Computed values

| Crystal | Symmetry | Case | Theory | Remark | Result |
|---|---|---|---|---|---|
| a free-standing (001) film of 6 cation layers cut from brookite (Pbca) TiO2 | - | indexed on a 9.2 × 5.4 × 5.1 Å cell, with 2 × (O replaced by NH) on each face per 50 Å² cell | r2SCAN+rVV10 | not checked against measurements | surface energy per unit area (mean of both faces, relative to the crystal and free NH3 and H2O at 0 K) 1.99 J/m²; ΔE per O → NH substitution vs. the bare slab (NH3 in, H2O out, negative if favorable) 0.913 eV |
| free-standing ZrO2 slab (parent phase: monoclinic P21/c, orientation: (001), cation layers: 5) | - | no adsorbates | one-shot HSE06 on r2SCAN+rVV10 orbitals and geometries | not checked against measurements | surface energy per unit area (mean of both faces) 1.47 J/m²; E_rel (reference: bulk monoclinic P21/c) 492.6 meV per cation |
| CoSi2 | - | (335) surface, fluorite structure, unreconstructed, terrace ending in a whole Si-Co-Si layer, vicinal to (111), lowest-energy edge termination in PBEsol at midway chemical potentials, whose least coordinated atom is Si with 5 neighbours, with 1 more Si atom per period than the crystal and its terraces would have | RPBE on rescaled PBEsol geometries | not checked against measurements | surface energy per unit area (chemical potentials midway between the pure elements' limits) 1.58 J/m² |
| free-standing (100) slab of nonpolar orthorhombic (Pbcn) Hf0.5Zr0.5O2 with 6 cation layers | - | 2 H2O adsorbed on each side of the slab per 30 Å² cell, Hf and Zr on alternating planes, indexed to a 4.9 × 5.7 × 5.2 Å bulk cell | HSE06 on r2SCAN+rVV10 geometries | the same calculation in r2SCAN+rVV10 missed its lab check | surface energy per unit area (mean of both faces, relative to the crystal and free H2O at 0 K) 0.00 J/m²; total-energy change on adsorption per H2O added to the pristine slab (negative if stabilizing) -1.738 eV |
| isolated slab with 6 metal-atom layers built from bulk ferroelectric Pca21 HfO2 in the (010) orientation | - | polar c axis, 1 O replaced with Cl (2 Cl per O) on each face of a 26 Å² surface cell | r2SCAN on r2SCAN+rVV10 geometries | not checked against measurements | surface energy per unit area (mean of both faces, relative to the crystal and free HCl and H2O at 0 K) 1.23 J/m²; excess energy over the bulk monoclinic (P21/c) polymorph and free HCl and H2O molecules at 0 K 398.9 meV per cation; energy of the uncleaved crystal above the bulk monoclinic phase (space group P21/c) 61.7 meV per cation; total-energy change per oxygen atom of the bare film replaced by 2 Cl, with uptake of HCl and release of H2O (exothermic if negative) -1.394 eV; absolute electrostatic potential energy difference between the vacuum regions on either side of the slab 0.00 eV |
| NiAl (nickel monoaluminide) | Pm-3m | crystal surface cut parallel to the (3 2 -1) plane, unreconstructed (110) vicinal | LDA on rescaled PBEsol geometries | not checked against measurements | surface energy per unit area 2.18 J/m² |
| Rh2Si | Pnma | (0 1 1) facet, outer planes as cut: Rh2/Rh2/Rh2/Rh2 at depths of 0.0/0.9/1.3/2.2 Å, axes: 5.5 × 3.9 × 7.4 Å | rev-vdW-DF2 | not checked against measurements | surface energy per unit area (at mid-range chemical potentials) 3.28 J/m²; surface energy per unit area (Si-poor limit) 2.95 J/m²; surface energy per unit area (Si-rich limit) 3.61 J/m² |
| PtSi (platinum silicide) | Pnma | (1 0 1) facet, outer planes as cut: Si/Si/Si/Si at depths of 0.0/0.7/1.5/2.2 Å, axes: 5.7 × 3.6 × 6.0 Å | optB88-vdW//rev-vdW-DF2 | not checked against measurements | surface energy per unit area (at mid-range chemical potentials) 2.02 J/m² |
| ZrSi2 | Cmcm | (130) surface, outer planes as cut: Zr/Si/Si/Zr at depths of 0.0/0.1/1.0/1.1 Å, axes: 3.7 × 14.8 × 3.7 Å | rev-vdW-DF2 | not checked against measurements | surface energy per unit area (at mid-range chemical potentials) 2.03 J/m²; surface energy per unit area (Si-poor limit) 2.00 J/m²; surface energy per unit area (Si-rich limit) 2.05 J/m² |
| a free-standing (100) film of 3 cation layers cut from θ (C2/m) Al2O3 | - | indexed on a 11.8 × 2.9 × 5.6 Å cell, bare | HSE06 on r2SCAN+rVV10 geometries | not checked against measurements | surface energy per unit area (mean of both faces) 1.00 J/m²; energy relative to the bulk α (corundum, R-3c) phase 383.7 meV per cation; energy of the crystal that it was cut from relative to the bulk α (corundum, R-3c) phase 44.9 meV per cation; absolute electrostatic potential energy difference between the vacuum regions on either side of the slab 2.69 eV |
| a free-standing (001) film of 5 cation layers cut from β (C2/m) Ga2O3 | - | indexed on a 12.2 × 3.0 × 5.8 Å cell, bare | r2SCAN on r2SCAN+rVV10 geometries | not checked against measurements | surface energy per unit area (mean of both faces) 1.55 J/m²; energy relative to the bulk β (C2/m) phase 361.2 meV per cation; absolute electrostatic potential energy difference between the vacuum regions on either side of the slab 0.15 eV |
| TiN | Fm-3m | N-ended (111) surface, unreconstructed | r2SCAN+rVV10 on rescaled PBEsol geometries | not checked against measurements | surface energy per unit area (chemical potentials midway between the pure elements' limits) 3.54 J/m² |
| Ni2Si (dinickel silicide) | Pnma | (1 1 1) facet, outer planes as cut: Ni/Ni/Ni/Ni at depths of 0.0/0.2/0.3/0.5 Å, axes: 5.0 × 3.7 × 7.0 Å | rev-vdW-DF2 | not checked against measurements | surface energy per unit area (at mid-range chemical potentials) 2.52 J/m²; surface energy per unit area (Si-poor limit) 2.38 J/m²; surface energy per unit area (Si-rich limit) 2.66 J/m² |
| free-standing (110) film of 7 cation layers cut from zinc blende (F-43m) AlN | - | Miller indices referred to a 4.4 × 4.4 × 4.4 Å cell, clean surface | PBEsol on r2SCAN+rVV10 geometries | not checked against measurements | surface energy per unit area (mean of both faces) 2.46 J/m²; total energy with respect to the bulk wurtzite structure (space group P63mc) 635.1 meV per cation; energy of the crystal that it was cut from relative to the bulk wurtzite (P63mc) phase 44.7 meV per cation; absolute electrostatic potential energy difference between the vacuum regions on either side of the slab 0.00 eV |
| Cu | Fm-3m | (3 -1 1) surface, unreconstructed, vicinal to (100) | r2SCAN+rVV10 on rescaled PBEsol geometries | not checked against measurements | surface energy per unit area 2.11 J/m² |
| HfSi | Pnma | (101) surface, outer planes as cut: Si/Hf/Hf/Hf at depths of 0.0/0.1/1.1/1.5 Å, axes: 6.9 × 3.8 × 5.2 Å | rev-vdW-DF2 | not checked against measurements | surface energy per unit area (at mid-range chemical potentials) 2.75 J/m²; surface energy per unit area (Si-poor limit) 2.56 J/m²; surface energy per unit area (Si-rich limit) 2.94 J/m² |